DFT results

*CH2CH2OH → *CHCH2OH + *H over Ir(111) by rev-vdW-DF2 (remark: not checked against measurements) -> reaction energy (each species adsorbed separately) -0.12 eV
wurtzite-structure (B4) CoO(0001) with 5.7 bridging OH per nm², standing in for the native oxide of cobalt, reaction Ru(EtCp)2 → C14H17Ru* + H* (by C-H scission, and then H2O leaves to the gas, taking the surface's OH with it; Ru(EtCp)2 = bis(ethylcyclopentadienyl)ruthenium), in-plane cell area 1.40 nm² by rev-vdW-DF2//r2SCAN+rVV10 (remark: not checked against measurements; other bonds change too; this method nearly closes the oxide's gap) -> reaction energy (from the separated reactants to the adsorbed products) -0.70 eV, reaction energy (from the separated reactants to the separated products) 0.42 eV, desorption energy of the gaseous product 1.13 eV
bare Ru(0001) surface, reaction MoO2Cl2 → MoO2Cl* + Cl* at a full inhibitor layer of pyridine (bound by pyridine → pyridine*; 2.5 per nm²), less one molecule per cell,, in-plane cell area 1.57 nm² by r2SCAN+rVV10 (remark: not checked against measurements) -> reaction energy (from the separated reactants to the adsorbed products) -4.22 eV
amorphous SiO2 with 4.1 × 10¹⁴ F atoms/cm², reaction MoCl5 → MoCl4* + Cl* (opening one of the surface's Si-O bonds), in-plane cell area 1.45 nm² by HSE06-D3(BJ)//r2SCAN+rVV10 (remark: not checked against measurements; one patch of a glass that a learned potential made; the slab has a lower form) -> reaction energy (from the separated reactants to the adsorbed products) -0.70 eV
*Al(CH3)2F → *Al(CH3)2 + *F over Rh(111) by optB88-vdW//rev-vdW-DF2 (remark: this method puts whole depositions too far uphill) -> reaction energy (each species adsorbed separately) 1.35 eV
*MoCl4 → *MoCl3 + *Cl over Mo(110) by rev-vdW-DF2 (remark: this method puts whole depositions too far uphill) -> reaction energy (each species adsorbed separately) 0.23 eV
reaction OH* → H* + O* on N-terminated ε-TaN(10-11) by rev-vdW-DF2 (remark: not checked against measurements) -> reaction energy (each species adsorbed separately) -1.10 eV